Calculations on O vacancy decorated with 2 H atoms near the amorphous Al2O3/amorphous SiO2 interface (0.5 Å into the amorphous SiO2 from interface 1) with DFT-HSE06 (remark: one site in one model; shallow levels aren't counted; the passivant doesn't stay bonded at the defect; includes a wider rearrangement of the stack) yield a stable charge state at the VBM of amorphous Al2O3 of 4 e and a q at EF = E_CBM of amorphous Al2O3 of -2 e.